| formula | space group | case | theory | remark | result |
|---|---|---|---|---|---|
| OI-HfO2 | - | point defect Er_Hf | r²SCAN with HSE06 band edges | 4f levels left out | transition level above valence band (0/-1) 0.86 eV; transition level below conduction band (0/-1) 5.11 eV |
| (111)-oriented PtCs2Cl4 surface | P4/mmm | top layer Cl, then Cs2PtCl2, from the bulk band edges | r²SCAN+rVV10 | - | electron affinity 3.48 eV |
| Co0.25Fe0.75Pt | P4/mmm | randomly mixed alloy | r2SCAN | - | energy of formation -0.31 eV/atom |
| cuprite Cu2O | Pn-3m | Sn_i migration, neutral | r2SCAN | The lowest form's or the saddle's largest moves, in the smaller cell and then in HSE06, add up to over 0.8 Å, so HSE06's value is less sure | migration barrier (in all three dimensions) 0.84 eV |